Computed values

## ordered Mg$_{0.75}$Cd$_{0.25}$Te (space group P$\bar{4}$3m, cubic), point defect W$_\text{Cd}$, atomically ordered alloy
r2SCAN+rVV10 results
distance from the W atom to its nearest neighbour, Te (charge +1): 2.71 Å
displacement of the W atom from the lattice site (charge +1): 0.10 Å
distance from the W atom to its nearest neighbour, Te (charge -1): 2.79 Å
displacement of the W atom from the lattice site (charge -1): 0.03 Å